Calculated properties

Within r2SCAN, GaMg2Y3 (space group P-3m1) is found to have a calculated band gap E_g of 0.0 eV.
Within HSE06, Lu2Pt5Si2 (space group P4/mmm) is found to have a calculated band gap E_g of 0.0 eV.
BCdLiN2 (space group I-4m2) was studied in PET-OMAD-S (machine-learned potential), where its stiffness matrix element C44 equals 8.34 GPa, its Poisson's ratio from the Hill-averaged bulk and shear moduli equals 0.399, its isotropic aggregate V_P equals 5.318 km s⁻¹, its transverse elastic wave velocity in the polycrystal equals 2.181 km s⁻¹ and its θ_D from elastic constants equals 300.6 K.
Within mBJ, CsFeIO6 (space group P312) (under 5 GPa) is found to have a net spin moment of 0.2 μB per atom.
Within MACE-MPA-0 (machine-learned potential), ZnSnO3 (space group P4/mbm) (remark: without LO-TO splitting) is found to have a highest optical phonon frequency at Γ of 883 1/cm.
In experiments on unstrained FeTe (P4/nmm), the ordered moment is 2 μB (for Fe, approximate value, slight excess Fe, neutron diffraction). FeTe (space group Fm-3m) (in the unit cell of GaTe) was studied in AM05, where its N(E) within ~0.2 eV of E_F equals 2.905 states/eV per atom, its mean magnitude of the group velocity on the Fermi surface equals 1.629 10⁵ m/s, its degree of spin polarisation around E_F equals -80.76 % and its largest local magnetic moment (spin contribution) equals 3.103 μ_B.
VCrPt2 (space group P4/mmm) was studied in PBEsol (remark: doubtful: the run may have ended in a false, metastable or unconverged electronic or spin state), where its a-axis lattice constant equals 2.642 Å, its c-axis lattice parameter equals 23.07 Å, its crystal density equals 15.25 g/cm³ and its mean NN distance equals 2.642 Å.
Within r2SCAN, C6Ti5V (space group C2/m) is found to have a mean atomic volume of 10 Å³ per atom.